DFT results

[DFT (LDA)] monoclinic SnGeF8 in C2/m: enthalpy of formation = -2.53 eV atom⁻¹
[DFT-HSE06] cubic perovskite MnKF3: largest single-site spin moment (m_max) = 4.624 μ_B [experiment: ordered moment = 5.1 μB (perovskite, for Mn, neutron diffraction)]
[DFT-PBEsol] monoclinic Sn5SbAs6 in Cm (remark: doubtful: it includes the strain energy of another functional's geometry): enthalpy of formation = 0.00 eV atom⁻¹
[DFT (LDA)] tetragonal zirconium hafnium oxide (ZrHfO4) in I-4m2: average volume per atom = 13.7 Å^3/atom
[PET-OMat-S (machine-learned potential)] monoclinic Sb2FeNiS2 in Pm: polycrystalline shear modulus in the Voigt-Reuss-Hill approximation = 31.38 GPa, E_VRH = 83.27 GPa, Voigt-Reuss-Hill Poisson ratio ν_VRH = 0.327, longitudinal wave speed c_L in a polycrystal = 4.294 km/s, polycrystalline shear wave velocity = 2.179 km/s, θ_D from elastic constants = 279.1 K
[DFT (LDA)] Pd2HgFeO4 in C2/m: net magnetic moment μ = 0.20 Bohr magnetons per atom
[HSE06@PBE] Ba3SrTa2O9 in P-3m1, -1.5% biaxial strain in the (0001) plane: calculated VBM–CBM gap = 5.23 eV
[HSE06@PBE] olivine CdLiPO4: calculated minimum direct band gap = 5.131 eV
[DFT-PBE] hexagonal KGeAsCl2 in P-6m2: crystal density = 2.824 g cm⁻³, mean nearest-neighbour distance = 2.696 Å, a = 4.447 Å, cell length c = 8.843 Å, average distance from the Ge site to its 5 nearest neighbors = 2.579 Å
[DFT (LDA)] tetragonal tin lead oxide (SnPbO2) in P4mm: lowest q = 0 optical phonon frequency ν_opt (minus sign if imaginary) = 101.4 cm⁻¹
[DFT-PBEsol] monoclinic GeSi2O6 in C2, +2.4% [100] uniaxial strain (remark: doubtful): m_h* (harmonic average over directions) = 3.033 m_e
[DFT-r2SCAN] monoclinic Ca2SiO4 in P2_1/c: enthalpy of formation = -3.32 eV atom⁻¹ [experiment: formation enthalpy = -538 kcal/mol (β, single crystal, 298 K)]